DFT results

solid Eu(C4H14NSi2)3(thf)2 (C4H14NSi2 has SMILES C[SiH](C)[N-][SiH](C)C) (P21/c phase, molecular solid, 4 formula units in each primitive cell) was studied in rev-vdW-DF2, where its density equals 1.327 g/cc and its length of the unique-axis lattice vector equals 16.262 Å.

Within rev-vdW-DF2, solid Pb(C4H10NS)2, where C4H10NS denotes the anion with SMILES CN(C)CC[S-] (molecular solid, SG P212121, 4 f.u./primitive cell) is found to have a density of 2.170 g/cc, a shortest lattice parameter of 10.405 Å, a median(a, b, c) of 10.668 Å, a max(a, b, c) of 11.460 Å and a lowest Γ-point optical phonon wavenumber of 22 cm⁻¹.